First-principles data

[r2SCAN with spin-orbit coupling] PdTe2 in P-3m1: separation of the Weyl points nearest the Fermi level by r2SCAN = 0.00 Å⁻¹
[r2SCAN with spin-orbit coupling] moncheite (PtTe2): separation of the Weyl points nearest the Fermi level by r2SCAN = 0.00 Å⁻¹